Simulation summary

strontium metaplumbate (SrPbO$_{3}$) (#140) by DFT-PBE -> total energy with respect to the Cmcm structure 21.80 meV atom⁻¹
silver(I) sulfide (Ag$_{2}$S) (#11) by WC (remark: doubtful: it includes the strain energy of another functional's geometry) -> total energy with respect to the Cmcm structure 0.45 meV atom⁻¹
L21 Co$_{2}$FeAl by EAM (force field) -> total energy with respect to the Cmcm structure 2.29 meV atom⁻¹
NaCl-type mercury(II) sulfide, starting from the R3m structure by PET-OMAD-S (machine-learned potential) (remark: doubtful: it includes the strain energy of another functional's geometry) -> total energy with respect to the Cmcm structure -90.24 meV atom⁻¹
lithium niobate-type TiFeO$_{3}$ by PW91 (remark: doubtful: it includes the strain energy of another functional's geometry) -> total energy with respect to the Cmcm structure -105.3 meV atom⁻¹
rock-salt lead monoselenide by rev-vdW-DF2 -> total energy with respect to the Cmcm structure -44.65 meV atom⁻¹
cubic perovskite monostrontium ruthenate by SevenNet-0 (machine-learned potential) (remark: not the ground state) -> total energy with respect to the Cmcm structure -0.71 meV atom⁻¹
indium monoiodide (InI) (#225) by DFT (LDA) (remark: doubtful: it includes the strain energy of another functional's geometry) -> total energy with respect to the Cmcm structure 55.46 meV atom⁻¹
MoO3-II (P21/m) by rev-vdW-DF2 -> total energy with respect to the Cmcm structure -17.53 meV atom⁻¹
BiVSe$_{4}$ (#11), starting from the P21/m structure by DFT (LDA) -> total energy with respect to the Cmcm structure -17.00 meV atom⁻¹
low cristobalite (silicon(IV) oxide) by DFT (LDA) -> total energy with respect to the Cmcm structure -11.01 meV atom⁻¹
rock-salt tin monotelluride by DFT-r2SCAN (remark: doubtful: it includes the strain energy of another functional's geometry) -> total energy with respect to the Cmcm structure -31.46 meV atom⁻¹
alpha-caustic soda (#63), starting from the P21/m structure by PBEsol+D3 -> total energy with respect to the Cmcm structure 0.00 meV atom⁻¹
CsCl-type silver monochloride by PW91 (remark: doubtful: it includes the strain energy of another functional's geometry) -> total energy with respect to the Cmcm structure 106.0 meV atom⁻¹
germanium-IV by DFT-PBE (remark: doubtful: it includes the strain energy of another functional's geometry) -> total energy with respect to the Cmcm structure 52.78 meV atom⁻¹